Computed values

When rhombohedral Bi1 C2 Hf4 [R3̄m, rhombohedral] is calculated with r2SCAN, the unscreened plasma energy of free electrons is 4.13 eV, the least unscreened plasma energy over polarisations is 2.63 eV, the lowest plasmon is 18.53 eV, the plasmonic quality −ε1/ε2 at 633 nm is 0.37, the sunlight absorbed by an opaque piece is 42 % and the daylight through a 10 nm film is 38 %.